Calculated properties

According to PBEsol, La2NiPtO6 (P21/c) has a heat of formation of -2.14 eV per atom. According to r2SCAN+SOC, Ta2Ru (I4/mmm) has a heat of formation of -0.34 eV per atom. At the r2SCAN level, Hg2SSe (#122) shows a heat of formation of -0.24 eV per atom. At the PBEsol level, NbTa7C4 (#6) shows a heat of formation of -0.65 eV per atom.